DFT results

When a (100)-oriented surface of La5Ga2 in #15 (8.0 Å thick layer) is calculated with r²SCAN, the surface formation energy is 0.8 J/m².
When a (100)-oriented surface of Fr2AsOF5 in #107 (9.5 Å thick layer) is calculated with LDA (remark: doubtful: it includes the strain energy of another functional's geometry), the surface formation energy is 0.2 J/m².
We ran HSE on a (100)-oriented surface of CoCu3Al5 in #119 (8.0 Å thick layer) (remark: doubtful: it includes the strain energy of another functional's geometry) and found that its surface formation energy is 0.8 J/m².
We ran r²SCAN on a (100)-oriented surface of TiNb3C2N2 in #139 (8.8 Å thick layer) and found that its surface formation energy is 1.5 J/m².
We ran HSE on a (11-20)-oriented surface of Al4PAsSb2 in #156 (8.3 Å thick layer) and found that its surface formation energy is 0.5 J/m².
When a (010)-oriented surface of VW2GeSi5 in #42 (6.8 Å thick layer) is calculated with SG4 (remark: doubtful: it includes the strain energy of another functional's geometry), the surface formation energy is 2.7 J/m².
We ran GGA-PBEsol on a (100)-oriented surface of La5SnTe4 in #87 (10.2 Å thick layer) and found that its surface formation energy is 0.8 J/m².
When a (001)-oriented surface of SrMg2Pt in #63 (4.1 Å thick layer) is calculated with vdW-DF-C09 (remark: doubtful: it includes the strain energy of another functional's geometry), the surface formation energy is 1.0 J/m².
When the (100) surface of PtPd2Ag6 in C2/m (4.2 Å film) is calculated with r²SCAN, the surface formation energy is 1.3 J/m².
We ran HSE on a (100)-oriented surface of Cu2GaAsSe4 in #121 (8.5 Å thick layer) (remark: doubtful: it includes the strain energy of another functional's geometry) and found that its surface formation energy is 0.5 J/m².
We ran r²SCAN on a (010)-oriented surface of TaV2N in #12 (6.5 Å thick layer) and found that its surface formation energy is 2.4 J/m².
We ran r²SCAN on a (100)-oriented surface of BaNi2Ga2 in #139 (10.4 Å thick layer) and found that its surface formation energy is 0.9 J/m².